Calculated properties

We ran DFT (r2SCAN) on a neutral missing aluminum atom in V2AlTiC4 (P-1) (32-atom cell, chemical potentials of the pure elements) and found that its ΔEf is 4.21 eV. When neutral copper on the platinum site (site 3 of 4) in Cu2Pt9W (P4/mmm) (48-atom cell, chemical potentials of the pure elements) is calculated with DFT-PBEsol, the ΔEf is 0.06 eV. When a neutral Se vacancy (site 4 of 4) in ZnSe (R3m) (32-atom cell, Se-rich) is calculated with PET-OMat-S (machine-learned potential), the ΔEf is 3.35 eV. We ran OFR2 on a neutral missing aluminum atom (9-fold site) in Al5NiSc3 (P31m) (27-atom cell, chemical potentials of the pure elements) (remark: doubtful: it includes the strain energy of another functional's geometry) and found that its ΔEf is 1.72 eV.